First-principles data

* orthorhombic NbRuIrMo in Pmmm: RPA@r²SCAN ΔEf -0.24 eV per atom
* monoclinic MgHg2Zn3S6 in Cm: r²SCAN+rVV10 ΔEf -0.87 eV per atom
* monoclinic Mg2BeS3 in Cc: GGA-PBEsol ΔEf -1.28 eV per atom
* trigonal HfTi2SnC4 in P3m1: BEEF-vdW ΔEf -0.03 eV per atom
* triclinic Ru2O2IBr3 in P1: r²SCAN (remark: doubtful: it includes the strain energy of another functional's geometry) ΔEf -0.72 eV per atom
* monoclinic Zn3PI3 in Pm: r²SCAN ΔEf -0.66 eV per atom
* tetragonal CaIrRuSi2 in I-4m2: revTPSS ΔEf -0.84 eV per atom
* tetragonal TiMnIr8 in P4/m: r²SCAN ΔEf -0.36 eV per atom
* Ca2CdAs2 in Cmc21: SevenNet-0 (machine-learned potential) ΔEf -0.95 eV per atom
* Y2NiCuC in P4/mmm: GGA-PBEsol ΔEf -0.32 eV per atom
* orthorhombic HfSi2GeO8 in Immm: LAK (remark: doubtful: it includes the strain energy of another functional's geometry) ΔEf -2.73 eV per atom
* hexagonal HfTaCSb in P-6m2: r²SCAN-L ΔEf -0.58 eV per atom
* tetragonal BaSc2AgZn in I4mm: r²SCAN+D3(BJ)+SOC ΔEf -0.03 eV per atom
* trigonal Pb3HgSe2Te2 in P3m1: GGA-PBEsol ΔEf -0.21 eV per atom
* trigonal Pt3S2Se4 in P3m1: r²SCAN+rVV10 ΔEf -0.46 eV per atom
* trigonal CdHg5S4Te2 in P3m1: r²SCAN ΔEf -0.28 eV per atom
* trigonal Al3PAsSb in P3m1: PET-OMat-S (machine-learned potential) ΔEf -0.36 eV per atom
* GeHf3C3Sn in Pmm2: rVV10 ΔEf -0.05 eV per atom
* tetragonal Mg2GeSiAs4 in I-4: DFT-LDA (remark: doubtful: it includes the strain energy of another functional's geometry) ΔEf -0.27 eV per atom
* trigonal Al6PAs4Sb in P3m1: HSE ΔEf -0.55 eV per atom
* cubic ScWV4 in F-43m: GGA-PBEsol ΔEf 0.12 eV per atom
* tetragonal BaSrW2O8 in I-4m2: WC ΔEf -2.70 eV per atom
* triclinic ZnIn2SSe3 in P1: r²SCAN ΔEf -0.77 eV per atom
* cubic Ca3PBr3 in Pm-3m: r²SCAN ΔEf -2.11 eV per atom
* Sr2GaSi3 in Pmm2: r²SCAN ΔEf -0.46 eV per atom
* monoclinic LaSc2Br3At6 in Cm: r²SCAN (remark: doubtful: it includes the strain energy of another functional's geometry) ΔEf -1.61 eV per atom
* tetragonal ZrNbAs in P4/nmm: GGA-PBEsol ΔEf -0.89 eV per atom
* monoclinic SrCa3Ge2O8 in Pm: MS0 ΔEf -2.58 eV per atom
* V2SiGe in P21: PET-OMAD-S (machine-learned potential) ΔEf -0.43 eV per atom
* tetragonal magnesium germanium phosphide (MgGeP2) in I-42d: DFT-LDA ΔEf -0.30 eV per atom
* tetragonal YAg4Zn2 in I4/mmm: PET-OMat-S (machine-learned potential) ΔEf -0.22 eV per atom
* orthorhombic Hg3MgS2Se2 in Cmm2: HSE ΔEf -0.55 eV per atom